DFT results

DFT-r2SCAN run on VFeSi in Pnma finished: net magnetization = 0.00 μ_B/atom
r2SCAN+rVV10 run on Cd5MnO4(OH)7F2 in P3m1, (11-22) surface, no spin finished: surface energy = 0.43 J m-2
DFT-HSE06 run on HgAuTe₂ in P2₁/c finished: computed band gap = 0.00 eV
DFT-r2SCAN run on nickeline (nickel arsenide) in P6₃/mmc, (101̄2)-oriented surface, no spin finished: surface energy = 0.98 J m-2
the RPA on formation and cohesion (on r2SCAN's orbitals) run on MgB2C6 in P21/c finished: RPA formation energy = -0.09 eV atom⁻¹, E_coh (RPA) = 6.22 eV atom⁻¹
r2SCAN+U run on FeRhO₃ in R3m finished: maximum atomic magnetic moment μ_max = 3.72 μ_B, magnetisation μ_0M = 0.00 T, energy advantage of parallel spin alignment over the best alternative arrangement = -265 meV per magnetic atom
r2SCAN+rVV10 run on magnesium pyrophosphate in P4₂/ncm finished: computed band gap = 5.64 eV
r2SCAN0 run on LiSrCl₃ in Cmcm finished: computed smallest direct band-gap energy E_g,dir = 7.86 eV, density = 2.98 g/cm³, signed distance to the hull of all other phases (positive above) = 20 meV atom⁻¹
r2SCAN+rVV10 run on zirconyl oxalate in C2/c finished: enthalpy of formation = -2.11 eV atom⁻¹
r2SCAN+rVV10 run on Na₂InBi in Fm3̄m finished: computed band gap = 0.00 eV
r2SCAN+rVV10 run on Mn(SH)Br in Pmn2₁ finished: average volume per atom = 18.5 A^3/atom
r2SCAN+U run on Ni₃HfO₅ in Cm finished: average volume per atom = 10.6 A^3/atom
DFT-r2SCAN run on La₂PtAs₂ in P6₃/mmc finished: rigidity modulus = 41 GPa, Young's modulus = 107 GPa
DFT-r2SCAN run on MnAl₃Ge in Cm finished: maximum atomic magnetic moment μ_max = 3.34 μ_B, magnetisation μ_0M = 0.00 T, absolute value of the spin polarization at E_F = 0.00 %, energy advantage of parallel spin alignment over the best alternative arrangement = -83 meV per magnetic atom
DFT-r2SCAN run on LaSc₂N₃ in C2/m finished: enthalpy of formation = -1.88 eV atom⁻¹
r2SCAN+U run on CoInGaO₄ in R3m finished: net magnetization = 0.00 μ_B/atom